DFT results

crystal; space group; method; calculated Eg (with SOC) [eV]
Fe4PdPt; F-43m; r2SCAN; 0.00
tetragonal Mg2TiPt3; P4/mmm, tetragonal; r2SCAN; 0.00
CoPtO4; Fdd2; r2SCAN+U; 0.00
Cr4RuIr3; I4/mmm; r2SCAN; 0.00